[r²SCAN] Al₅Ge₃ in P1 (remark: doubtful: it relaxed to a cell whose proportions differ from the given one's by over 8%; without LO-TO splitting): maximum zone-center phonon frequency (no LO-TO splitting) = 389 cm⁻¹